DFT results

crystal	space group	system	method	Seebeck coefficient at 600 K (doping 1e+18 per cm³) [μV/K]	Seebeck coefficient at 600 K (doping 1e+19 per cm³) [μV/K]	Seebeck coefficient at 600 K (doping 1e+20 per cm³) [μV/K]	Seebeck coefficient at 600 K (doping 1e+21 per cm³) [μV/K]
Al4CON2	I-42m	valence-band holes	r2SCAN with spin–orbit coupling	689	491	296	122